According to r2SCAN+rVV10, InAsSe3 (C2/m) has a net magnetic moment μ of 0.00 Bohr magnetons per atom. At the r2SCAN+U level, Li2FeRhO4 (P2/m) shows a net magnetic moment μ of 0.00 Bohr magnetons per atom.